Calculated properties

Q: What does PBEsol+D3 give for a neutral Cu-on-Se antisite (3-fold site) in CuLaSrSe3 (P-1, #2) (36-atom supercell, referenced to the pure elements) (remark: doubtful: it includes the strain energy of another functional's geometry)?
A: The defect formation enthalpy ΔHf is 4.27 eV.

Q: What does PBEsol give for Al3Pd7 (C2/m, #12)?
A: The cell volume per atom is 14.2 Å^3/atom.

Task: estimate the MACE-MPA-0 (machine-learned potential) result for the neutral In vacancy (10-fold site) in In7Pd2Ca (I4/mmm, #139) (30-atom supercell, referenced to the pure elements).
Answer: defect formation enthalpy ΔHf 1.49 eV

Task: estimate the r²SCAN result for Pd-site Co in NiPdFe3Mn (Pm, #6) (sublattice concentration 1/6) (remark: doubtful: a reported test of magnetic order or of stability may not show what is said of it).
Answer: net spin magnetic moment per cell 82.77 Bohr magnetons and highest spin magnetic moment among all atomic sites 3.652 Bohr magnetons

Q: What does HSE06 give for AlCuV (P4/nmm, #129)?
A: The average DOS within approximately ±0.4 eV of the Fermi level is 0.373 states/eV per atom.

Task: estimate the HSE06 result for Sn-site Bi (7-fold site) in Sn7Ru3 (Im-3m, #229) (sublattice concentration 1/28) (remark: doubtful: it includes the strain energy of another functional's geometry).
Answer: energy of substitution 0.27 eV

Task: estimate the PBEsol result for the (11-20) surface of LiCrSe2 (P-3m1) (10.9 Å film).
Answer: magnetic moment per atom 0.75 μ_B/atom

Q: What does PBEsol give for Cu4ZrYSi4 (P4/mmm, #123)?
A: The formation energy per atom is -0.60 eV/atom.

Task: estimate the LDA result for Bi2Ca3Sr2O2 (P-4m2, #115).
Answer: calculated electronic band gap 0.65 eV

Task: estimate the SevenNet-l3i5 (machine-learned potential) result for neutral C at an interstitial site in tI32-BaGe3 (32-atom supercell, referenced to the pure elements).
Answer: defect formation enthalpy ΔHf 1.73 eV

Task: estimate the PBEsol result for neutral He at an interstitial site in Eu2H3Br (P-3m1, #164) (24-site supercell).
Answer: maximum host-atom displacement 0.180 Å

Q: What does HSE06 give for an InCaN(100) slab (P4/nmm, #129) (film thickness 10.9 Å)?
A: The calculated electronic band gap is 0.00 eV.